DFT results

Q: What does r2SCAN, harmonic give for CsRb2SiF7 in P4/mbm?
A: The mean force constant of Rb (r2SCAN) is 38 N/m.